DFT results

When NaTa2BS2 (space group R3m) is calculated with r2SCAN meta-GGA, the volumetric mass density is 8.05 g/cm^3, the energy relative to competing phases is 59 meV per atom, the cohesive energy E_c is 6.00 eV/atom and the density of states at the Fermi level is 0.04 per eV per atom.
We ran r2SCAN+rVV10 on Ba2BiH (space group P4/nmm) and found that its E_form is -1.05 eV/atom.
We ran r2SCAN+U on cubic KLi3U4O12 (space group Im-3) and found that its rigidity modulus is 61.8 GPa and its Young's modulus (Y) is 156 GPa.
When monoclinic Cs3AgFeO4 (space group C2/c) is calculated with r2SCAN meta-GGA, the E_form is -1.30 eV/atom.
We ran r2SCAN+rVV10 on orthorhombic KSrI3 (space group Pnma) and found that its E_form is -1.84 eV/atom.
We ran r2SCAN meta-GGA on tetragonal Zr2FeH5 (space group I4/m) and found that its E_form is -0.42 eV/atom.
We ran r2SCAN+rVV10 on rhombohedral NiCN2 (space group R-3m) and found that its theoretical band gap is 1.45 eV.
We ran r2SCAN meta-GGA on tetragonal K3TlO2 (space group P-4m2) and found that its net magnetic moment μ is 0.00 μB/atom.